Task: estimate the PET-MAD-S 1.6 (machine-learned potential) result for ordered Mg0.5Hg0.5Se (P6_3mc).
Answer: lowest optical phonon at the zone centre (negative if imaginary) 22.63 cm⁻¹